First-principles data

monoclinic HfO2 (P21/c), Ba on Hf's site next to a vacancy of O, charge +1, spin 1/2, on the O site with 3 Hf at a mean 2.08 Å, about C1 symmetry by r2SCAN on HSE06 geometries (remark: this charge is never the stable one) -> total barium spin population 0.03 electrons, total hafnium spin population -0.03 electrons, total oxygen spin population 1.00 electrons